Calculated properties

At the MACE-MPA-0 (machine-learned potential) level, Va_S^{0} in CaLaCuSSe2 in Cmcm, No. 63 (36-atom cell, from the pure elements) shows a defect formation energy of 4.08 eV. At the SOGGA level, the (100) surface plane of CaRuRhC2 in I-4m2, No. 119 (7.4 Å film) shows a density of states within about 0.2 eV of the Fermi level of 0.339 states/eV per atom. At the rev-vdW-DF2 level, Ga_Sn (next to 4 S and 2 Se) in Pb4Sn2S3Se3 in Pmm2, No. 25 (1 in 4) shows a computed gap between filled and empty levels of 0.000 eV. According to DFT-r2SCAN, the (010) surface plane of ZrPdSn in Pnma, No. 62 (9.0 Å film) has a work function of 4.37 eV. At the PET-OMat-S (machine-learned potential) level, FePt4Ni3 in I4/mmm, No. 139 shows an energy of formation of -0.16 eV/atom. According to DFT-r2SCAN, the (100) surface plane of WGe2 in Pnma, No. 62 (6.4 Å film) has a mean distance to the nearest neighbour of 2.576 Å, a distance between the film's outermost nuclei of 5.323 Å and a shortest distance between two atoms of 2.559 Å. According to HLE17, RbCuMnS2 in I-4m2, No. 119 has a net moment of 1.00 μB/atom. According to DFT-r2SCAN, Zr2InGa2 in P4/mbm has a lattice constant a of 6.961 Å and a lattice constant c of 3.993 Å. According to DFT-HSE06, the (100) surface plane of Fe2PtNi in I4/mmm, No. 139 (5.5 Å film) has a work function of 4.45 eV. According to MACE-MPA-0 (machine-learned potential), Sn_Sb (4-fold site) in Ba3Mg2Cu2Sb4 in P-3m1, No. 164 (1 in 16) has a substitution energy of 1.28 eV. According to MACE-MPA-0 (machine-learned potential), the (11-20) surface of AuSn2Bi in R3m (6.4 Å film) has a surface energy of 0.34 J/m2. According to vdW-DF3-opt2, the (010) surface of NiCu2Al2 in Cm (3.5 Å film) (remark: doubtful) has a density of states within about 0.2 eV of the Fermi level of 0.358 states/eV per atom.